{"formula": "tetragonal Cr4Mn5Al", "sg": "P4/mmm", "xc": "DFT (r2SCAN)", "bare Drude plasma energy [eV]": 4.00, "smallest principal value of unscreened ħω_p [eV]": 2.64, "energy of the lowest-lying plasmon [eV]": 16.11, "solar-weighted absorptance of an optically thick sample [%]": 50, "daylight transmission at 10 nm thickness [%]": 32, "hyperbolic bandwidth [eV]": 0.00}
{"formula": "Nb4Zn", "sg": "C2/m", "xc": "DFT (r2SCAN)", "bare Drude plasma energy [eV]": 4.71, "smallest principal value of unscreened ħω_p [eV]": 4.18, "energy of the lowest-lying plasmon [eV]": 19.48, "localized surface plasmon resonance quality factor −ε_1/ε_2 at 633 nm": 0.33, "solar-weighted absorptance of an optically thick sample [%]": 32, "daylight transmission at 10 nm thickness [%]": 17}
{"formula": "ScPtAu2", "sg": "I4/mmm", "xc": "DFT (r2SCAN)", "bare Drude plasma energy [eV]": 4.83, "smallest principal value of unscreened ħω_p [eV]": 4.69, "solar-weighted absorptance of an optically thick sample [%]": 49, "daylight transmission at 10 nm thickness [%]": 19, "hyperbolic bandwidth [eV]": 0.00, "average imaginary part of the interband relative permittivity (800–2500 nm)": 9.5}
{"formula": "Ti3Ru4Zn", "sg": "R-3m", "xc": "DFT (r2SCAN)", "bare Drude plasma energy [eV]": 4.26, "smallest principal value of unscreened ħω_p [eV]": 4.19, "energy of the lowest-lying plasmon [eV]": 11.03, "solar-weighted absorptance of an optically thick sample [%]": 43, "daylight transmission at 10 nm thickness [%]": 12, "hyperbolic bandwidth [eV]": 0.00}
{"formula": "trigonal YCu2AgP2", "sg": "P-3m1", "xc": "DFT (r2SCAN)", "bare Drude plasma energy [eV]": 2.40, "smallest principal value of unscreened ħω_p [eV]": 2.20, "energy of the lowest-lying plasmon [eV]": 0.57, "width of the transparent region above the plasmon frequency [eV]": 0.09, "solar-weighted absorptance of an optically thick sample [%]": 56, "daylight transmission at 10 nm thickness [%]": 32}
{"formula": "hexagonal Cr2IrC", "sg": "P63/mmc", "xc": "DFT (r2SCAN)", "bare Drude plasma energy [eV]": 3.71, "energy of the lowest-lying plasmon [eV]": 11.71, "localized surface plasmon resonance quality factor −ε_1/ε_2 at 633 nm": 0.07, "solar-weighted absorptance of an optically thick sample [%]": 33, "daylight transmission at 10 nm thickness [%]": 11, "average imaginary part of the interband relative permittivity (800–2500 nm)": 65}
{"formula": "YTe", "sg": "P-6m2", "xc": "r2SCAN+rVV10", "bare Drude plasma energy [eV]": 2.46, "smallest principal value of unscreened ħω_p [eV]": 2.36, "energy of the lowest-lying plasmon [eV]": 0.73, "interband absorption onset energy [eV]": 1.15, "width of the transparent region above the plasmon frequency [eV]": 0.42, "solar-weighted absorptance of an optically thick sample [%]": 67}
{"formula": "CuAuTe2", "sg": "I-42d", "xc": "r2SCAN+rVV10", "bare Drude plasma energy [eV]": 4.75, "smallest principal value of unscreened ħω_p [eV]": 4.66, "energy of the lowest-lying plasmon [eV]": 2.61, "width of the transparent region above the plasmon frequency [eV]": 0.30, "localized surface plasmon resonance quality factor −ε_1/ε_2 at 633 nm": 3.2, "solar-weighted absorptance of an optically thick sample [%]": 30}
{"formula": "orthorhombic LaPtAl", "sg": "Pbcm", "xc": "DFT (r2SCAN)", "bare Drude plasma energy [eV]": 2.90, "smallest principal value of unscreened ħω_p [eV]": 1.95, "energy of the lowest-lying plasmon [eV]": 13.32, "localized surface plasmon resonance quality factor −ε_1/ε_2 at 633 nm": 0.09, "solar-weighted absorptance of an optically thick sample [%]": 43, "daylight transmission at 10 nm thickness [%]": 27}
{"formula": "tetragonal La2Au3Ga4Sn", "sg": "P-4m2", "xc": "DFT (r2SCAN)", "bare Drude plasma energy [eV]": 4.59, "smallest principal value of unscreened ħω_p [eV]": 2.94, "energy of the lowest-lying plasmon [eV]": 12.88, "localized surface plasmon resonance quality factor −ε_1/ε_2 at 633 nm": 0.09, "solar-weighted absorptance of an optically thick sample [%]": 40, "daylight transmission at 10 nm thickness [%]": 22}
{"formula": "HfZr3Ni2", "sg": "Fmm2", "xc": "DFT (r2SCAN)", "bare Drude plasma energy [eV]": 2.81, "smallest principal value of unscreened ħω_p [eV]": 2.60, "energy of the lowest-lying plasmon [eV]": 17.65, "localized surface plasmon resonance quality factor −ε_1/ε_2 at 633 nm": 0.38, "solar-weighted absorptance of an optically thick sample [%]": 34, "daylight transmission at 10 nm thickness [%]": 22}
{"formula": "tetragonal MgHfZn2", "sg": "P4/mmm", "xc": "DFT (r2SCAN)", "bare Drude plasma energy [eV]": 5.38, "smallest principal value of unscreened ħω_p [eV]": 5.33, "energy of the lowest-lying plasmon [eV]": 14.20, "localized surface plasmon resonance quality factor −ε_1/ε_2 at 633 nm": 0.04, "solar-weighted absorptance of an optically thick sample [%]": 39, "daylight transmission at 10 nm thickness [%]": 28}
{"formula": "Y2IrSi3", "sg": "P63/mmc", "xc": "DFT (r2SCAN)", "bare Drude plasma energy [eV]": 2.80, "energy of the lowest-lying plasmon [eV]": 16.77, "solar-weighted absorptance of an optically thick sample [%]": 49, "daylight transmission at 10 nm thickness [%]": 26, "hyperbolic bandwidth [eV]": 0.00, "average imaginary part of the interband relative permittivity (800–2500 nm)": 25}
{"formula": "Yb7Ni4InGe12", "sg": "P4/m", "xc": "DFT (r2SCAN)", "bare Drude plasma energy [eV]": 2.40, "smallest principal value of unscreened ħω_p [eV]": 1.70, "solar-weighted absorptance of an optically thick sample [%]": 45, "daylight transmission at 10 nm thickness [%]": 22, "average imaginary part of the interband relative permittivity (800–2500 nm)": 31}
{"formula": "orthorhombic Pt3Zn2Al", "sg": "Cmmm", "xc": "DFT (r2SCAN)", "bare Drude plasma energy [eV]": 7.31, "smallest principal value of unscreened ħω_p [eV]": 5.99, "energy of the lowest-lying plasmon [eV]": 18.19, "localized surface plasmon resonance quality factor −ε_1/ε_2 at 633 nm": 0.49, "solar-weighted absorptance of an optically thick sample [%]": 35, "daylight transmission at 10 nm thickness [%]": 38}
{"formula": "hexagonal Mg6CdIn", "sg": "P-6m2", "xc": "DFT (r2SCAN)", "bare Drude plasma energy [eV]": 5.94, "smallest principal value of unscreened ħω_p [eV]": 5.81, "energy of the lowest-lying plasmon [eV]": 10.88, "localized surface plasmon resonance quality factor −ε_1/ε_2 at 633 nm": 1.6, "solar-weighted absorptance of an optically thick sample [%]": 15, "daylight transmission at 10 nm thickness [%]": 16}
{"formula": "monoclinic Ca4RhAg", "sg": "C2/c", "xc": "DFT (r2SCAN)", "bare Drude plasma energy [eV]": 2.98, "smallest principal value of unscreened ħω_p [eV]": 2.73, "energy of the lowest-lying plasmon [eV]": 8.20, "localized surface plasmon resonance quality factor −ε_1/ε_2 at 633 nm": 0.78, "solar-weighted absorptance of an optically thick sample [%]": 37, "daylight transmission at 10 nm thickness [%]": 46}
{"formula": "Ba5MgIn4", "sg": "P4/mmm", "xc": "DFT (r2SCAN)", "bare Drude plasma energy [eV]": 3.51, "smallest principal value of unscreened ħω_p [eV]": 2.38, "energy of the lowest-lying plasmon [eV]": 8.98, "localized surface plasmon resonance quality factor −ε_1/ε_2 at 633 nm": 0.61, "solar-weighted absorptance of an optically thick sample [%]": 38, "daylight transmission at 10 nm thickness [%]": 36}
{"formula": "orthorhombic La6MgIn5", "sg": "Cmmm", "xc": "DFT (r2SCAN)", "bare Drude plasma energy [eV]": 2.46, "smallest principal value of unscreened ħω_p [eV]": 2.33, "energy of the lowest-lying plasmon [eV]": 11.36, "localized surface plasmon resonance quality factor −ε_1/ε_2 at 633 nm": 0.06, "solar-weighted absorptance of an optically thick sample [%]": 40, "daylight transmission at 10 nm thickness [%]": 21}
{"formula": "orthorhombic PtCu5Al6", "sg": "Immm", "xc": "DFT (r2SCAN)", "bare Drude plasma energy [eV]": 5.68, "smallest principal value of unscreened ħω_p [eV]": 5.11, "energy of the lowest-lying plasmon [eV]": 17.33, "localized surface plasmon resonance quality factor −ε_1/ε_2 at 633 nm": 0.48, "solar-weighted absorptance of an optically thick sample [%]": 29, "daylight transmission at 10 nm thickness [%]": 14}
{"formula": "LuNi2Be3", "sg": "P6/mmm", "xc": "DFT (r2SCAN)", "bare Drude plasma energy [eV]": 5.80, "smallest principal value of unscreened ħω_p [eV]": 5.07, "energy of the lowest-lying plasmon [eV]": 17.99, "localized surface plasmon resonance quality factor −ε_1/ε_2 at 633 nm": 0.45, "solar-weighted absorptance of an optically thick sample [%]": 33, "daylight transmission at 10 nm thickness [%]": 34}
{"formula": "hexagonal YNi4Ga6", "sg": "P-6m2", "xc": "DFT (r2SCAN)", "bare Drude plasma energy [eV]": 4.83, "smallest principal value of unscreened ħω_p [eV]": 4.01, "energy of the lowest-lying plasmon [eV]": 14.94, "localized surface plasmon resonance quality factor −ε_1/ε_2 at 633 nm": 0.33, "solar-weighted absorptance of an optically thick sample [%]": 36, "daylight transmission at 10 nm thickness [%]": 26}
{"formula": "Zr3Pd3ZnIn2", "sg": "Amm2", "xc": "DFT (r2SCAN)", "bare Drude plasma energy [eV]": 2.71, "smallest principal value of unscreened ħω_p [eV]": 1.16, "energy of the lowest-lying plasmon [eV]": 12.95, "solar-weighted absorptance of an optically thick sample [%]": 44, "daylight transmission at 10 nm thickness [%]": 19, "hyperbolic bandwidth [eV]": 0.17}
{"formula": "cubic Mn2RhGe", "sg": "F-43m", "xc": "DFT (r2SCAN)", "bare Drude plasma energy [eV]": 4.30, "energy of the lowest-lying plasmon [eV]": 17.44, "solar-weighted absorptance of an optically thick sample [%]": 50, "daylight transmission at 10 nm thickness [%]": 29, "average imaginary part of the interband relative permittivity (800–2500 nm)": 22}
{"formula": "cubic Fe7Ir", "sg": "Im-3m", "xc": "DFT (r2SCAN)", "bare Drude plasma energy [eV]": 5.11, "energy of the lowest-lying plasmon [eV]": 16.06, "localized surface plasmon resonance quality factor −ε_1/ε_2 at 633 nm": 0.06, "solar-weighted absorptance of an optically thick sample [%]": 38, "daylight transmission at 10 nm thickness [%]": 22, "average imaginary part of the interband relative permittivity (800–2500 nm)": 36}
{"formula": "Ba2Pd3PtGa4", "sg": "P-4m2", "xc": "DFT (r2SCAN)", "bare Drude plasma energy [eV]": 4.35, "smallest principal value of unscreened ħω_p [eV]": 2.88, "energy of the lowest-lying plasmon [eV]": 11.53, "localized surface plasmon resonance quality factor −ε_1/ε_2 at 633 nm": 0.88, "solar-weighted absorptance of an optically thick sample [%]": 33, "daylight transmission at 10 nm thickness [%]": 37}
{"formula": "Ba2Mg3GaSn4", "sg": "P-4m2", "xc": "DFT (r2SCAN)", "bare Drude plasma energy [eV]": 3.94, "smallest principal value of unscreened ħω_p [eV]": 0.48, "energy of the lowest-lying plasmon [eV]": 11.19, "solar-weighted absorptance of an optically thick sample [%]": 44, "daylight transmission at 10 nm thickness [%]": 21, "hyperbolic bandwidth [eV]": 0.69}
{"formula": "tetragonal Ni3As", "sg": "I-4", "xc": "DFT (r2SCAN)", "bare Drude plasma energy [eV]": 2.48, "smallest principal value of unscreened ħω_p [eV]": 1.99, "energy of the lowest-lying plasmon [eV]": 20.08, "localized surface plasmon resonance quality factor −ε_1/ε_2 at 633 nm": 0.16, "solar-weighted absorptance of an optically thick sample [%]": 42, "daylight transmission at 10 nm thickness [%]": 27}
{"formula": "orthorhombic ZrTaMo", "sg": "Imma", "xc": "DFT (r2SCAN)", "bare Drude plasma energy [eV]": 4.35, "smallest principal value of unscreened ħω_p [eV]": 3.86, "energy of the lowest-lying plasmon [eV]": 19.42, "solar-weighted absorptance of an optically thick sample [%]": 37, "daylight transmission at 10 nm thickness [%]": 12, "hyperbolic bandwidth [eV]": 0.00}
{"formula": "monoclinic La6As3Se2S", "sg": "C2/m", "xc": "r2SCAN+rVV10", "bare Drude plasma energy [eV]": 4.03, "smallest principal value of unscreened ħω_p [eV]": 3.94, "energy of the lowest-lying plasmon [eV]": 1.48, "width of the transparent region above the plasmon frequency [eV]": 0.50, "solar-weighted absorptance of an optically thick sample [%]": 58, "daylight transmission at 10 nm thickness [%]": 66}
{"formula": "rhombohedral ordered Na0.5Li2.5Sn2", "sg": "R3m", "xc": "DFT (r2SCAN)", "bare Drude plasma energy [eV]": 2.74, "smallest principal value of unscreened ħω_p [eV]": 2.45, "energy of the lowest-lying plasmon [eV]": 12.06, "solar-weighted absorptance of an optically thick sample [%]": 50, "daylight transmission at 10 nm thickness [%]": 28, "hyperbolic bandwidth [eV]": 0.00}
{"formula": "PtCu5", "sg": "C2/m", "xc": "DFT (r2SCAN)", "bare Drude plasma energy [eV]": 6.65, "smallest principal value of unscreened ħω_p [eV]": 6.29, "localized surface plasmon resonance quality factor −ε_1/ε_2 at 633 nm": 0.68, "solar-weighted absorptance of an optically thick sample [%]": 30, "daylight transmission at 10 nm thickness [%]": 28, "hyperbolic bandwidth [eV]": 0.00}